Computed values

At the WC level, Fe₃Co (space group Cmmm) shows a DOS within ~0.2 eV of E_F of 0.768 states/eV per atom, a ⟨v_F⟩ of 3.464 10⁵ m/s, a degree of spin polarisation around E_F of -10.20 % and a largest local spin magnetic moment μ_spin of 2.541 μ_B.
According to vdW-DF-cx, HfTeS2 (space group P21/m) has a DOS within ~0.2 eV of E_F of 0.070 states/eV per atom.